At the r2SCAN+SOC level, HgCaC4N4S4 in I-4, tetragonal shows a theoretical bandgap energy of 2.73 eV.
At the WC level, LuSH in P6_3/mmc, hexagonal shows a theoretical bandgap energy of 1.72 eV.
At the WC level, Mg4Pt3AuGa2 in C2, monoclinic shows a theoretical bandgap energy of 0.00 eV.
At the rSCAN level, ordered Ga0.25In0.75As0.75Sb0.25 in Cm, monoclinic (remark: doubtful: the gap is so narrow that the bands may be crossed or inverted) shows a theoretical bandgap energy of 0.07 eV.